Simulation summary

| compound | space group | system | method | remark | result |
|---|---|---|---|---|---|
| B4C | Cm | Si on C's site, on the 2a site with 6 B neighbours at a mean 1.74 Å | DD-RSH-CAM | a charge may not be stable; a further charge may be stable | most positive thermodynamically stable charge state 0.00 e; q_min (lowest stable charge state) -2 e |
| bare (100) face of TiN | - | reaction Ru(dmbd)(CO)3 → Ru(dmbd)(CO)2* + CO* (Ru(dmbd)(CO)3 = tricarbonyl(2,3-dimethylbutadiene)ruthenium), 1.16 nm² cell, gas at 10 Pa | transition-state theory on r2SCAN+rVV10 | this method missed its lab check on sticking probabilities; the product can fall back, so it assumes a further step that takes 1 s; with estimated vibrations | log₁₀ of the net reaction rate per surface site (s⁻¹) at 150 °C, side reactions ignored -3.3; log₁₀ of the net reaction rate per surface site (s⁻¹) at 250 °C, side reactions ignored -2.7; log₁₀ of the net reaction rate per surface site (s⁻¹) at 350 °C, side reactions ignored -4.4; log₁₀ of the net reaction rate per surface site (s⁻¹) at 450 °C, side reactions ignored -6.0 |
| H-terminated Si(100)-(2×1), one H per dimer atom | - | etch step (*Si)SiF3 + HF(g) + HF(g) → *SiH + HF(g) + SiF4(g) (HF breaking the last Si-Si back bond, with a second HF as the proton's relay; once the site has reacted with 2 HF), 1.18 nm² cell | rev-vdW-DF2//r2SCAN+rVV10 | not checked against measurements | co-adsorption energy of both molecules before reaction (negative if bound) -0.63 eV; reaction energy at infinite separation of both reactants and products -1.37 eV; energy of reaction from the isolated reactants to the adsorbed products, without desorption -1.80 eV; E_des of both gaseous products 0.43 eV |
| a-SiO2 (4.1 OH/nm²) | - | (2,4-dimethylpentadienyl)(ethylcyclopentadienyl)ruthenium adsorbed on a full inhibitor layer of trimethoxy(propyl)silane (bound by Si(nPr)(OMe)3 + H* → SiC5H13O2* + CH4O; 2.8 per nm²), 1.45 nm² cell, gas at 10 Pa | transition-state theory on r2SCAN+rVV10 | not checked against measurements; one patch of a glass that a learned potential made; the slab has a lower form; with estimated vibrations | log10 θ_mol,eq (fractional, non-reactive) at 250 °C -9.7 |
| amorphous In-Ga mixed oxide with a molar In-to-Ga ratio of 3:1 | - | O atom (bonded to 3 In; to 4 In without the defect; 2.85 Å from the defect) at an O vacancy (charge +2; the missing O was bonded to 4 In; nearest metals In at 2.4 Å, In at 2.5 Å, In at 2.6 Å, In at 3.1 Å and In at 3.2 Å) | r²SCAN | such values missed their lab check; a learned potential made the glass; includes a lasting rearrangement of the glass | C_Q(¹⁷O) 5.48 MHz; electric field gradient asymmetry parameter 0.17 |
| SiCl2 adsorbed on Si-terminated ZrSi2(021) (axes c < a < b) | - | - | rev-vdW-DF2 | this method missed its lab check on binding energies | adsorption free energy in the harmonic approximation at 200 °C and 10 Pa -1.02 eV; adsorption free energy in the harmonic approximation at 300 °C and 10 Pa -0.77 eV; adsorption free energy in the harmonic approximation at 400 °C and 10 Pa -0.51 eV |
| surface-hydroxylated m-HfO2(-111) (2.3 OH_t and 2.3 OH_br per nm²) | - | Si atom (bonded to 2 H and 2 N, and to O of the surface) of intact adsorbed SiH2(NHtBu)2, coverage 0.76 per nm² | r2SCAN on r2SCAN+rVV10 geometries | - | initial-state Bader charge of Si (no core hole) 2.90 e; Bader charge on Si in the core-hole state, including the charge of the hole 2.44 e; adsorbate Bader electron gain in the core-hole state (overstates charge transfer) 0.31 |
| a single Rh adatom at an A step (with a square microfacet), with Ag in every second site of its edge, of Rh(111) | - | - | transition-state theory on r2SCAN+rVV10 with PBEsol's prefactor | this method missed its lab check on barriers; the adatom is metastable, as it's lower once it enters or rearranges the surface; the slab's magnetism may be an artefact; the added element's arrangement is assumed | k_edge per path for hopping along the step foot (T = 25 °C) 7.6 s⁻¹; k_edge per path for hopping along the step foot (T = 100 °C) 1700 s⁻¹; k_edge per path for hopping along the step foot (T = 250 °C) 810000 s⁻¹; k_edge per path for hopping along the step foot (T = 400 °C) 2.5e+07 s⁻¹ |
| Si(001)-2x1:Cl | - | reaction PH3(g) + Cl* → PH2* + HCl(g) (exchange with a surface group; the two bonds swap partners) at a surface Ge atom next to Ge, 2.36 nm² cell | transition-state theory on HSE06-D3(BJ)//r2SCAN+rVV10 | not checked against measurements | log10(rate/s⁻¹) per free site from the gas at 1 Torr, 400 °C -1.1; log10(rate/s⁻¹) per free site from the gas at 1 Torr, 600 °C -0.3; log10(rate/s⁻¹) per free site from the gas at 1 Torr, 800 °C 0.3; log10(rate/s⁻¹) per free site from the gas at 1 Torr, 1000 °C 0.8 |
| cubic Al2Ca intermetallic | Fd-3m, no. 227 | substitutional Al on the Ca sublattice paired with a single Ca vacancy | r²SCAN | this method missed its lab check on diffusion in compounds | effective energy of formation of the defect at 300 °C, stoichiometric crystal 2.78 eV |
| bond scission of adsorbed CF3C(O)O that gives CF2C(O)O* and F* on iridium (111) | - | - | rev-vdW-DF2 | this method missed its lab check; the barrier may be too low, as DFT didn't follow the whole path | barrier height from the adsorbed reactant to the transition state 1.44 eV |
| clean W(110) surface | - | reaction MoCl5 → MoCl4* + Cl* at a full inhibitor layer of hexanethiol (bound by HexSH → C6H13S* + ½ H2; 6.1 per nm²), 1.48 nm² cell, gas at 10 Pa | transition-state theory on optB88-vdW//r2SCAN+rVV10 | not checked against measurements; each molecule is taken to wait as the bound ion; from a constrained structure, not a true saddle; the adsorbed precursor is ionized, so this holds only at about one per cell; the inhibitors move aside, over an unknown barrier; the top may be a constrained point on the way into the layer; with estimated vibrations | Arrhenius Ea of the reaction from the adsorbed state at 400 °C 3.99 eV; log10 of the forward rate constant from the adsorbed state (s⁻¹) at 400 °C -17.7 |